DFT results

rMS-RPBEl gives In2Si (indium silicide) [I4/mcm] a N(E) within ~0.2 eV of EF of 0.394 states/eV per atom.
rSCAN predicts that Ru2TaNbN4 (ruthenium tantalum niobium nitride) [P3m1] has a N(E) within ~0.2 eV of EF of 0.447 states/eV per atom.
DFT (r2SCAN) predicts that Ti2NAs [P63/mmc] has a N(E) within ~0.2 eV of EF of 0.334 states/eV per atom.
LDA+U predicts that CaMn2P2 [P-3m1] has a N(E) within ~0.2 eV of EF of 0.855 states/eV per atom, a spin polarisation near the Fermi level of -12.12 % and a maximum local spin moment of 1.400 μB.
DFT (r2SCAN) gives Ti3C2N [I4/mmm] (on the lattice of Zr3C2N) a N(E) within ~0.2 eV of EF of 0.349 states/eV per atom.
DFT (LDA) gives the Ta-Nb-Ni compound Ta2NbNi [P4/mmm] a N(E) within ~0.2 eV of EF of 1.045 states/eV per atom and an average band velocity magnitude at EF of 3.513 10⁵ m/s.
DFT-PBEsol predicts that BaY2Se3 (barium yttrium selenide) [P-3m1] (lattice parameters set to BaLa2Se3 values) has a N(E) within ~0.2 eV of EF of 0.483 states/eV per atom.
r²SCAN+SOC gives the Mg-Rh-Ni compound Mg4RhNi [P4/mmm] (remark: doubtful) a N(E) within ~0.2 eV of EF of 0.376 states/eV per atom.
hybrid DFT (HSE06) predicts that MgCuSn [F-43m] has a N(E) within ~0.2 eV of EF of 0.291 states/eV per atom and an average band velocity magnitude at EF of 11.72 10⁵ m/s.
TM gives Ru3GeSi2 [P4/mmm] a N(E) within ~0.2 eV of EF of 0.140 states/eV per atom.
TM gives AlInNSb [R3m] a N(E) within ~0.2 eV of EF of 0.409 states/eV per atom.
DFT (r2SCAN) gives Ti2NbCu [Fm-3m] a N(E) within ~0.2 eV of EF of 0.896 states/eV per atom, an average band velocity magnitude at EF of 2.778 10⁵ m/s, a Drude ħω_p (rms average over x, y and z) of 3.890 eV and a mean ρ0 × λ over crystal directions of 10.38 10⁻¹⁶ Ω m².